{"compound": "amorphous In-Ga-Zn oxide (In:Ga:Zn = 1:4:1)", "system": "Ga atom (bonded to 4 O; 3.74 Å from the defect) at interstitial H (charge +1; as a hydroxyl; nearest metals In at 2.5 Å, In at 2.7 Å, Ga at 3.0 Å, In at 3.2 Å and In at 3.3 Å)", "method": "LAK on r²SCAN geometries", "remark": "such values missed their lab check; a learned potential made the glass", "⁷¹Ga NMR quadrupolar coupling parameter C_Q [MHz]": 24.7}
{"compound": "baddeleyite-type HfO₂", "system": "Oᵢ–Oᵢ center, q = +2", "method": "r2SCAN meta-GGA", "remark": "such values missed their lab check, which had only other elements; the frozen core may make Hf's shifts 10 to 20% too large", "Hf 4f binding-energy shift from the defect-free crystal in the initial-state approximation (average of 2 atoms 2.2 Å from the defect center) [eV]": 0.76, "initial-state chemical shift of the hafnium 4f binding energy for one atom 2.3 Å from the centre of the defect, referenced to the perfect lattice [eV]": 0.67, "initial-state chemical shift of the hafnium 4f binding energy for one atom 3.6 Å from the centre of the defect, referenced to the perfect lattice [eV]": 0.62, "initial-state chemical shift of the hafnium 4f binding energy for one atom 3.9 Å from the centre of the defect, referenced to the perfect lattice [eV]": 0.42}
{"compound": "dissociative ionization of gaseous CrS by electron impact to give Cr + S⁺ + 2 e⁻", "method": "PBE0-D3(BJ)//ωB97X-D3(BJ)", "remark": "not checked against measurements", "minimum energy thermochemically required for the reaction at 0 K [eV]": 13.48}
{"compound": "free pair of neutral zinc and bromine atoms", "system": "lowest electronic state found, relative to the separated-atom limit", "method": "scalar-relativistic ωB97M-V", "remark": "not checked against measurements", "V(r = 2 Å) [eV]": -1.102, "V(r = 2.2 Å) [eV]": -1.680}
{"compound": "β-Si3N4", "space_group": "P63/m", "system": "Sb on N's site, on the N site with 3 Si neighbours at a mean 1.74 Å, net spin 1 μB at charge -1 and 0 μB at charge -2, in a metastable form at charge -2", "method": "DD-r²SCAN", "remark": "it has rearranged away from the named sites; one charge is never the lowest (negative U)", "generalized coordinate change ΔQ, charge states -1/-2 [amu^½ Å]": 1.96, "largest atomic displacement between the -1 and -2 charge states [Å]": 0.18}
{"compound": "gas-phase reaction BPh3 → BPh2 + Ph", "method": "a collision-limit estimate on ωB97M(2)//PBE0-D3(BJ)", "remark": "not checked against measurements", "upper bound on log10(k∞/s⁻¹) at 200 °C": -34.0, "upper bound on log10(k∞/s⁻¹) at 300 °C": -24.3, "upper bound on log10(k∞/s⁻¹) at 400 °C": -17.5}
{"compound": "gaseous bis(tert-butylamino)silane (SiH2(NHtBu)2)", "system": "C atom (bonded to 3 H and C; one of 6 alike), molecule in vacuo", "method": "HSE06 ΔSCF on r²SCAN+rVV10 geometries", "vacuum-referenced C 1s core-level binding energy calibrated against one experimental peak [eV]": 290.16, "C 1s BE shift from C with 4 bonded H neighbors in CH₄ vapor [eV]": -0.68}
{"compound": "gaseous ZnMe2(SMe2)⁻", "system": "doublet, in loosely held pieces, anion of: (dimethyl sulfide)dimethylzinc", "method": "ωB97X-D3(BJ)", "remark": "the ion is at best metastable", "ZPVE [eV]": 3.785}
{"compound": "Al₀.₂₅Ga₀.₇₅N(101̄0) surface without adsorbates", "system": "reaction NH3(g) → NH2* + H* (dissociative adsorption; NH2 goes to the Ga atom and H to the N atom) at two bonded surface atoms (bare Ga and bare N), 1.29 nm² surface cell", "method": "RPBE//r²SCAN+rVV10", "remark": "r2SCAN+rVV10 missed its lab check on barriers; one random arrangement of the alloy; the adsorbed state is at another site", "activation barrier relative to the adsorbed state [eV]": 1.15}
{"compound": "wurtzite Ga₀.₇₅Sc₀.₂₅N:O with 12.5% anion-site substitution and 4.17% of cation sites vacant for charge compensation", "system": "fully relaxed, one Ga₃₄Sc₁₂N₄₂O₆ SQS, uniform switching through the layered hexagonal (P6_3/mmc) structure", "method": "GGA-PBEsol", "½ΔP on switching, c-axis component [μC/cm²]": 109.8}
{"compound": "dissociative attachment process e + AlCl₂(AsH₃) → Cl + AlCl(AsH₃)⁻ in the gas phase", "method": "CCSD(T)//ωB97X-D3(BJ)", "remark": "not checked against measurements", "minimum energy thermochemically required for the reaction at 0 K [eV]": 3.08}
{"compound": "OH-covered a-SiO₂ with 4.1 OH nm⁻²", "system": "reaction OH* + aniline → NHPh* + H2O (surface group's replacement), 1.45 nm² surface cell", "method": "r²SCAN+rVV10", "remark": "not checked against measurements; a higher saddle may lie on the way; one patch of a glass that a learned potential made", "activation barrier relative to the adsorbed state [eV]": 1.66, "saddle-point energy relative to the separated reactants [eV]": 0.53, "reverse barrier height with respect to the products in their adsorbed state [eV]": 0.64, "overall kinetic barrier for reaction and desorption (largest cumulative climb between any state and a later one) [eV]": 1.66}
{"compound": "gas-phase reaction TiCpH(NMe2)2 → TiCp(NMe2) + HNMe2", "method": "transition-state theory on PBE0-D3(BJ)", "remark": "not checked against measurements; the saddle lies below the separated products; the products need a change of spin", "base-10 logarithm of the high-pressure limiting rate constant (in s⁻¹) at 200 °C": -4.4, "base-10 logarithm of the high-pressure limiting rate constant (in s⁻¹) at 300 °C": -1.3, "base-10 logarithm of the high-pressure limiting rate constant (in s⁻¹) at 400 °C": 0.9}
{"compound": "InSe/Al₂Te₃ heterobilayer with polar α-In₂Se₃-type Al₂Te₃", "system": "1×1 on 1×1, polar layer lattice-matched by strain and polarized toward InSe, contact on its tetrahedral side", "method": "rev-vdW-DF2", "remark": "not checked against measurements; rough, as the gap is nearly or fully closed", "valence band edge Ev relative to the vacuum above the top surface [eV]": -4.613, "conduction band minimum relative to the top vacuum level [eV]": -4.607}
{"compound": "dimerized 2×1 (100) surface of Si₀.₅Ge₀.₅ with one hydrogen atom chemisorbed on each dimer atom", "system": "band of the Si-H stretch of SiH bonded to three Ge (one mode per cell) at the reacting site before the step Si-H* + SiMe3(NMe2) → Si-SiMe3* + HNMe2, cell area 1.2 nm²", "method": "rev-vdW-DF2", "remark": "one random arrangement of the alloy", "average length of the bonds undergoing the stretching vibration [Å]": 1.505}
{"compound": "amorphous Al₂O₃ film surface with an areal OH density of 7.2/nm²", "system": "reaction SiMe2(C2H4CF3)(NMe2) → SiMe2(C2H4CF3)* + NMe2* (SiMe2(C2H4CF3)(NMe2) = (dimethylamino)dimethyl(3,3,3-trifluoropropyl)silane), 1.11 nm² supercell", "method": "ωB97M-V//r²SCAN+rVV10", "remark": "not checked against measurements; one patch of a glass that a learned potential made; other bonds change too; the slab has a lower form", "reaction energy before product desorption, relative to the separated reactants [eV]": -0.10}
{"compound": "CH₃CH(CH₂)CH₃ adlayer on the Al/Ir-terminated IrAl(110) surface", "system": "surface cell area 1.02 nm²", "method": "rev-vdW-DF2", "Φ(θ = 3.9 nm⁻²) [eV]": 4.24, "Δq_Bader per adsorbate (mean, negative for electron gain) at 3.9 nm⁻² [e]": -0.20, "Φ(θ = 4.9 nm⁻²) [eV]": 4.15, "Δq_Bader per adsorbate (mean, negative for electron gain) at 4.9 nm⁻² [e]": -0.23, "Φ(θ = 5.9 nm⁻²) [eV]": 4.13, "Δq_Bader per adsorbate (mean, negative for electron gain) at 5.9 nm⁻² [e]": -0.24}
{"compound": "one Ar atom on free-standing monolayer h-BN with a divacancy", "system": "at the penetration transition state", "method": "r²SCAN+rVV10", "remark": "bonds of the sheet break open; within the noise", "real wavenumber along the path with the sheet held still [cm-1]": 67}
{"compound": "pristine Cu(111)", "system": "MoCl5 adsorbed on a full inhibitor layer of butanethiol (bound by BuSH → C4H9S* + ½ H2; 6.1 per nm²), 1.48 nm² surface unit cell, gas-phase pressure of 10 Pa", "method": "transition-state theory on r²SCAN+rVV10", "remark": "not checked against measurements; the adsorbed precursor is ionized, so this holds only at about one per cell; with estimated vibrations", "log10 θeq of the intact molecule at 400 °C, neglecting reactions": -4.3}
{"compound": "aqueous-phase reaction of HF with SiH₂(OH)-SiH₂OH (Si cluster model) that breaks the Si-Si bond", "system": "3 extra explicit H2O, [etchant] = 1 M, associative pathway", "method": "PBE0-D3(BJ)/SMD//B3LYP-D4", "remark": "this method missed its lab check", "Gibbs free energy change from the separated reactants to the product complex at 25 °C [kJ mol⁻¹]": -99.6}
{"compound": "dissociation of adsorbed HCOOH into adsorbed CHOH and O on Mo(110) with 2.3 preadsorbed Cp ligands per nm²", "system": "surface cell area 1.75 nm²", "method": "optB88-vdW//rev-vdW-DF2", "remark": "the same calculation in rev-vdW-DF2 missed its lab check on clean surfaces' barriers; the barrier may be too high, as the path starts above the reactants' lowest state", "activation energy (Ea) relative to the adsorbed reactant state [eV]": 0.40, "reverse barrier height, Eb,rev, from products at infinite separation on the surface [eV]": 1.70}
{"compound": "tetragonal HfSiO₄", "space_group": "I4₁/amd", "system": "F_O defect, lowest-energy structure taken separately for each charge", "method": "HSE06 hybrid DFT", "remark": "a doubtful state; not checked against measurements", "thermodynamic transition level ε(+1/-1) relative to the valence band maximum at a hydrostatic volumetric strain of -1.5% [eV]": 5.539, "thermodynamic transition level ε(+1/-1) relative to the valence band maximum at a hydrostatic volumetric strain of +1.5% [eV]": 5.457, "(+1/-1) charge transition level above the VBM at -2% biaxial strain in the (001) plane [eV]": 5.480, "(+1/-1) charge transition level above the VBM at +2% biaxial strain in the (001) plane [eV]": 5.506, "ε(+1/-1) − E_VBM for the lowest-energy orientation under [100] uniaxial stress at -1% strain [eV]": 5.502, "ε(+1/-1) − E_VBM for the lowest-energy orientation under [100] uniaxial stress at +1% strain [eV]": 5.509}
{"compound": "gaseous CoH2F", "system": "name: fluorodihydridocobalt", "method": "CCSD(T)//ωB97X-D3(BJ)", "remark": "not checked against measurements; a ground state's spin is unsure; a species has a lower, rearranged form", "vertical ionization energy [eV]": 10.06, "EA (vertical) [eV]": 1.37}
{"compound": "dissociative attachment process e + La(SiH₃)Cl₂ → Cl + La(SiH₃)Cl⁻ in the gas phase", "method": "CCSD(T)//ωB97X-D3(BJ)", "remark": "not checked against measurements; spin-contaminated", "minimum energy thermochemically required for the reaction at 0 K [eV]": 3.83}